First-principles data

According to MS-PBEl, Ga4BN2P3 [R3m] has a density of states within about 0.2 eV of the Fermi level of 0.068 states/eV per atom.

According to rev-vdW-DF2, TaMo2Se4Te2 [P3m1] has a density of states within about 0.2 eV of the Fermi level of 0.529 states/eV per atom.

At the hybrid DFT (HSE06) level, PdPbI6 [R-3m] (remark: doubtful: the k-mesh, or the interpolation on it, may be too coarse) shows a density of states within about 0.2 eV of the Fermi level of 0.137 states/eV per atom.

At the DFT (LDA) level, Ge3S2Te4 [P3m1] (at 2 GPa) shows a density of states within about 0.2 eV of the Fermi level of 0.589 states/eV per atom.

At the HSE12s level, PdAuAl2 [P-3m1] (on the lattice of PdAuIn2) shows a density of states within about 0.2 eV of the Fermi level of 0.389 states/eV per atom and a mean Fermi velocity of 9.711 10⁵ m/s.

At the DFT (r2SCAN) level, Co2Ni2Cu3 [Imm2] shows a density of states within about 0.2 eV of the Fermi level of 0.740 states/eV per atom, a spin polarisation near the Fermi level of -60.02 % and a largest spin moment on one atom of 2.001 μB.

According to r²SCAN+SOC, NbB4 [Immm] has a density of states within about 0.2 eV of the Fermi level of 0.291 states/eV per atom.

At the optB86b-vdW level, ordered BaSn0.5Ge0.5O3 [P4/mmm] (+2.4% biaxial strain in the (001) plane, other dimensions held) shows a density of states within about 0.2 eV of the Fermi level of 0.208 states/eV per atom.